compound & space group & method & result \\
\hline
SrMnBi$_2$ & P4/nmm & hybrid DFT (HSE06) & calculated band gap 0.00 eV \\
Hf$_2$ZrSe$_4$Te$_2$ & C2/m & PBE+D3(BJ) & lattice constant a 14.33 Å; lattice constant b 3.770 Å; lattice constant c 9.011 Å; density 7.238 g/cm³; mean distance to the nearest neighbour 2.708 Å; β of the conventional cell 106.1 ° \\